Simulation summary

MnV₃O₆ [P1] by r²SCAN+U → ρ_calc 4.88 g/cc, energy relative to competing phases 34 meV/atom
Bi₂FePdO₆ [P1̄] by r²SCAN+U+rVV10 → ρ_calc 9.03 g/cc, energy relative to competing phases 63 meV/atom
Ni₃RuSb₃ [Cmcm] by r²SCAN+rVV10 → ρ_calc 9.28 g/cc, energy relative to competing phases 139 meV/atom, E_coh 4.35 eV atom⁻¹, DOS at EF 0.65 per eV per atom
CrWN2 [R-3m] by r2SCAN → ρ_calc 10.43 g/cc, energy relative to competing phases 360 meV/atom, E_coh 5.57 eV atom⁻¹, DOS at EF 0.38 per eV per atom
ZnAl2B2ON4 [P21] by r2SCAN → ρ_calc 3.28 g/cc, energy relative to competing phases 111 meV/atom, E_coh 5.75 eV atom⁻¹
Tl₂Cd₃Te₄ [Pm], non-spin-polarized by r²SCAN+rVV10 → ρ_calc 6.83 g/cc, E_coh 2.51 eV atom⁻¹
Ga₂Sn₂O₃ [P2/m] by r²SCAN+rVV10 → ρ_calc 6.38 g/cc, energy relative to competing phases 75 meV/atom, E_coh 4.54 eV atom⁻¹, DOS at EF 0.15 per eV per atom
CaLa₃Mg₅ [P6₃/mmc] by r2SCAN → ρ_calc 3.48 g/cc, energy relative to competing phases 153 meV/atom, E_coh 2.47 eV atom⁻¹, DOS at EF 0.84 per eV per atom